{"compound": "AlBe₇AsTe₇", "space_group": "Pmm2", "system": "carriers: holes", "method": "HSE06 with spin-orbit coupling where it matters, averaged at 300 K, over all directions", "average hole effective mass (HSE06) [m_e]": 0.41}
{"compound": "lithium nickel oxide (Li₂Ni₃₁O₃₂)", "space_group": "R3̄m", "system": "carriers: holes", "method": "HSE06 with spin-orbit coupling where it matters, averaged at 300 K, over all directions", "remark": "without spin-orbit coupling", "average hole effective mass (HSE06) [m_e]": 1.49}
{"compound": "MgZn3Se4", "space_group": "P-43m", "system": "carriers: holes", "method": "HSE06 with spin-orbit coupling where it matters, averaged at 300 K, over all directions", "average hole effective mass (HSE06) [m_e]": 0.77}
{"compound": "W₂HgSe₂S₂", "space_group": "P3̄m1", "system": "carriers: both", "method": "HSE06 with spin-orbit coupling where it matters, averaged at 300 K, over all directions", "average hole effective mass (HSE06) [m_e]": 0.41}
{"compound": "AlInMgP₂Se", "space_group": "Pc", "system": "carriers: holes", "method": "HSE06 with spin-orbit coupling where it matters, averaged at 300 K, over all directions", "average hole effective mass (HSE06) [m_e]": 0.53}
{"compound": "CaMg2P2", "space_group": "P-3m1", "method": "HSE06 with spin-orbit coupling where it matters, averaged at 300 K, over all directions", "average hole effective mass (HSE06) [m_e]": 0.49}
{"compound": "beryllium carbide", "space_group": "Fm3̄m", "method": "HSE06 with spin-orbit coupling where it matters, averaged at 300 K, over all directions", "average hole effective mass (HSE06) [m_e]": 0.44}